DFT results

When an Al substitutional on Ti in trigonal TiSnS2Se2 in P-3m1, No. 164 (1/4 substitution) is calculated with DFT (LDA), the calculated gap between filled and empty levels is 0.000 eV.
We ran r2SCAN+D3(BJ) on orthorhombic Ta2NbWS8 in Pmm2, No. 25 and found that its lattice constant a is 3.287 Å, its lattice constant b is 12.25 Å and its lattice constant c is 5.707 Å.